Simulation summary

DFT-r2SCAN gives Sr3In2Al (Pnma, orthorhombic) a PDOS(E_F) of strontium 4d orbitals per eV per atom of Sr of 0.40, a PDOS(E_F) of indium 5s orbitals per eV per atom of In of 0.016, a PDOS(E_F) of indium 5p orbitals per eV per atom of In of 0.74 and a PDOS(E_F) of aluminum 3p orbitals per eV per atom of Al of 0.25. DFT-r2SCAN predicts that SrGa2Sn4 (Cmmm, orthorhombic) has a PDOS(E_F) of strontium 4d orbitals per eV per atom of Sr of 0.36, a PDOS(E_F) of gallium 4s orbitals per eV per atom of Ga of 0.044, a PDOS(E_F) of gallium 4p orbitals per eV per atom of Ga of 0.25, a PDOS(E_F) of tin 5s orbitals per eV per atom of Sn of 0.093 and a PDOS(E_F) of tin 5p orbitals per eV per atom of Sn of 0.33. DFT-r2SCAN gives Ti4ZnBi (Cmmm) a PDOS(E_F) of titanium 3d orbitals per eV per atom of Ti of 0.65, a PDOS(E_F) of zinc 3d orbitals per eV per atom of Zn of 0.011, a PDOS(E_F) of bismuth 6s orbitals per eV per atom of Bi of 0.007 and a PDOS(E_F) of bismuth 6p orbitals per eV per atom of Bi of 0.051. DFT-r2SCAN predicts that Mg2Pt3Al9 (Cmcm, orthorhombic) has a PDOS(E_F) of platinum 5d orbitals per eV per atom of Pt of 0.080 and a PDOS(E_F) of aluminum 3p orbitals per eV per atom of Al of 0.15. DFT-r2SCAN predicts that Ca2RhAs2 (C2/m, monoclinic) has a PDOS(E_F) of calcium 3d orbitals per eV per atom of Ca of 0.18, a PDOS(E_F) of rhodium 4d orbitals per eV per atom of Rh of 0.66, a PDOS(E_F) of arsenic 4s orbitals per eV per atom of As of 0.012 and a PDOS(E_F) of arsenic 4p orbitals per eV per atom of As of 0.40. DFT-r2SCAN gives Hf10Ga6N (P-31m) a PDOS(E_F) of hafnium 5d orbitals per eV per atom of Hf of 1.12, a PDOS(E_F) of gallium 4s orbitals per eV per atom of Ga of 0.008, a PDOS(E_F) of gallium 4p orbitals per eV per atom of Ga of 0.21 and a PDOS(E_F) of nitrogen 2p orbitals per eV per atom of N of 0.13. DFT-r2SCAN gives Zr6ZnGa (Pm-3, cubic) a PDOS(E_F) of zirconium 4d orbitals per eV per atom of Zr of 0.41, a PDOS(E_F) of zinc 3d orbitals per eV per atom of Zn of 0.008, a PDOS(E_F) of gallium 4s orbitals per eV per atom of Ga of 0.029 and a PDOS(E_F) of gallium 4p orbitals per eV per atom of Ga of 0.11. r2SCAN+rVV10 predicts that Ta2PtTe7 (C2/m, monoclinic) has a PDOS(E_F) of platinum 5d orbitals per eV per atom of Pt of 0.041, a PDOS(E_F) of tantalum 5d orbitals per eV per atom of Ta of 0.27, a PDOS(E_F) of tellurium 5s orbitals per eV per atom of Te of 0.004 and a PDOS(E_F) of tellurium 5p orbitals per eV per atom of Te of 0.12.